CuHf4P [P4/mcc, #124], copper-site zinc (Zn_Cu), 1-in-4 replacement by SOGGA (remark: doubtful: it includes the strain energy of another functional's geometry) → substitution energy E_sub -0.14 eV
Ge2Sn [Imma, #74], (110) facet, slab thickness 6.0 Å, H-passivated by HSE06 (remark: doubtful: it includes the strain energy of another functional's geometry) → surface energy referenced to the bulk and molecular H2 0.341 J m-2
CuIn5S4Se4 [P-42m, #111], neutral indium vacancy (V_In) (next to 2 S and 2 Se), 28 atoms/cell by DD-r²SCANH → calculated width of the largest electronic gap close to E_F 0.507 eV, calculated electronic gap between occupied and empty levels 0.000 eV, net spin magnetic moment per cell 3 Bohr magnetons, maximum atom-resolved spin moment 0.442 Bohr magnetons; vs measured: CuIn5S4Se4 (phase not stated): band gap = 1.3 eV (film, spray pyrolysis)
Pt3Si3Ti2Zr [P3m1, #156] by TM → harmonic mean of the directional hole effective masses 0.673 m0
delta-Al3Pd2, palladium-site zinc (Zn_Pd), 1-in-18 replacement by PBEsol → DOS near E_F (about ±0.4 eV) 0.231 states/eV per atom
AuSbSn [P2_13, #198], antimony-site germanium (Ge_Sb), 1-in-8 replacement by LDA → DOS near E_F (about ±0.4 eV) 0.434 states/eV per atom
Bi2CoHf4 [I4/mcm, #140] by r²SCAN+rVV10 → DOS near E_F (about ±0.4 eV) 0.669 states/eV per atom
La3Au3Bi4 [I-43d], Cd substituting for Au, 1 in 12 by r²SCAN → unit-cell edge length a 10.42 angstrom, avg. dopant–NN distance (8 neighbors) 3.123 angstrom, volume change per atom 0.799 %